Calculated properties

r2SCAN+rVV10 gives AlInP2(100) [zincblende (110)]/MoO3(100) an ideal work of separation of 0.766 J/m², a shortest nearest-neighbor distance across the interface of 1.80 angstrom and an interfacial dipole of -0.998 eV.

r2SCAN+rVV10 gives MgSe(100)/NaRhO2(10-14) an ideal work of separation of 0.935 J/m², a shortest nearest-neighbor distance across the interface of 2.03 angstrom and an interfacial dipole of 0.362 eV.